RPBE//rev-vdW-DF2 run on Ta(NH₃)I₂* → Ta(NH₂)(HI)I* on the N-terminated ε-TaN(10-11) surface (remark: this method puts whole depositions too far uphill) finished: Δ_rE for separately adsorbed species = 1.36 eV
rev-vdW-DF2 run on elementary step SiFCH₃* + * → SiCH₃* + F* on NiSi₂(111) with Si termination (remark: not checked against measurements) finished: Δ_rE for separately adsorbed species = -0.24 eV
optB88-vdW//rev-vdW-DF2 run on dissociation of adsorbed Al(CH₃)F into adsorbed Al(CH₃) and F on Mo(110) (remark: this method puts whole depositions too far uphill) finished: Δ_rE for separately adsorbed species = 0.17 eV
r2SCAN+rVV10 run on bare Ru(0001), reaction nPrCOOH → C4H7O2* + H* (by C-H scission; nPrCOOH = butanoic acid), 1.01 nm² cell (remark: not checked against measurements) finished: reaction energy to the adsorbed products relative to the separated reactants (annealed surface) = -1.86 eV
rev-vdW-DF2 run on surface reaction SiCl₂_ad → SiCl_ad + Cl_ad on Si-precovered, Si-terminated C54-TiSi₂(111) (17.6 Si_ad nm⁻²), 1.36 nm² cell (remark: not checked against measurements; the surface itself rearranges; the layer rearranges into a lower form than its reference; an adsorbed state may be short-lived; the layer has a lower arrangement that the search missed; the search may have missed a lower arrangement of the layer) finished: Δ_rE for separately adsorbed species = 0.05 eV
r2SCAN+rVV10//rev-vdW-DF2 run on the reaction N2H4* → 2 NH2* on Ir(111) precovered with 1.2 (MeCp) per nm², 1.61 nm² cell (remark: not checked against measurements) finished: Δ_rE for separately adsorbed species = -1.21 eV
r2SCAN+rVV10 run on a-SiO₂ slab with 4.1 surface OH per nm², reaction [C4H9O3P]H* + Mo(NtBu)2(NMe2)2 → [C4H9O3P]Mo(NtBu)2(NMe2)* + HNMe2 (Mo(NtBu)2(NMe2)2 = bis(tert-butylimido)bis(dimethylamido)molybdenum) at a full inhibitor layer of butylphosphonic acid (bound by BuPO3H2 + OH* → PC4H10O3* + H2O; 3.4 per nm²), 1.45 nm² cell (remark: not checked against measurements; one patch of a glass that a learned potential made; the slab has a lower form) finished: E(adsorbed products) − E(separated reactants) = -1.00 eV, E(separated products) − E(separated reactants) = -0.53 eV
ωB97M-V//r2SCAN+rVV10 run on a-HfO₂ slab with 6.7 surface OH per nm², reaction O-[C4H12NSi]* + Hf(OtBu)4 → O-Hf(OtBu)3* + [C4H12NSi]OtBu (Hf(OtBu)4 = tetrakis(tert-butoxo)hafnium) at a full inhibitor layer of bis(dimethylamino)dimethylsilane (bound by SiMe2(NMe2)2 + H* → SiC4H12N* + C2H7N; 1.7 per nm²), 1.19 nm² cell (remark: not checked against measurements; one patch of a glass that a learned potential made; the separated products may be too high) finished: E(separated products) − E(separated reactants) = -0.55 eV
r2SCAN+rVV10//rev-vdW-DF2 run on reaction Rh(EtCp)(chd)* → Rh(chd)* + (EtCp)* on Rh(211), chd: 1,3-cyclohexadiene (remark: this method puts whole depositions too far uphill; the slab's lower magnetic state isn't used) finished: Δ_rE for separately adsorbed species = -1.68 eV
RPBE//r2SCAN+rVV10 run on (0001)-oriented β-Si₃N₄ covered by NH₂ and NH species at respective areal densities of 6.0 and 6.0 per nm², etch step (*N)2(*NH)SiF + PF5(g) → (*N)2SiF2···*NH(PF4) (PF5 adding across the Si-N back bond (to *NH)), 1.50 nm² cell (remark: not checked against measurements; other bonds change too) finished: E(product) − E(separated reactants) = 4.46 eV
RPBE//rev-vdW-DF2 run on splitting of CHCC* into CH* + C2* on the mixed aluminum/rhodium-terminated RhAl(110) surface (remark: not checked against measurements) finished: Δ_rE for separately adsorbed species = 0.30 eV
r2SCAN+rVV10//rev-vdW-DF2 run on Al(N(CH₃)₂)Cl₂* → Al(N(CH₃)₂)Cl* + Cl* on the Al/Ni-terminated NiAl(110) surface (remark: this method puts whole depositions too far uphill) finished: Δ_rE for separately adsorbed species = 0.19 eV
rev-vdW-DF2//r2SCAN+rVV10 run on a-TiO₂ slab with 4.1 surface OH per nm², reaction RuCp2 → Ru(C5H5)* + C5H5* (RuCp2 = bis(cyclopentadienyl)ruthenium), 1.46 nm² cell (remark: not checked against measurements; one patch of a glass that a learned potential made; the product is barely a minimum) finished: E(adsorbed products) − E(separated reactants) = 1.45 eV
optB88-vdW//r2SCAN+rVV10 run on clean (100) surface of TiN, reaction HfI4 → HfI3* + I*, 1.16 nm² cell (remark: not checked against measurements) finished: E(adsorbed products) − E(separated reactants) = -2.59 eV
rev-vdW-DF2 run on elementary step TaI₃* + * → TaI₂* + I* on Al₃Ta(110) with Al termination (remark: this method puts whole depositions too far uphill) finished: Δ_rE for separately adsorbed species = 0.01 eV
RPBE//rev-vdW-DF2 run on elementary step SiH₃* → SiH₂* + H* on the Si-terminated (011) surface of PtSi (axes b < a < c) (remark: not checked against measurements) finished: Δ_rE for separately adsorbed species = -0.11 eV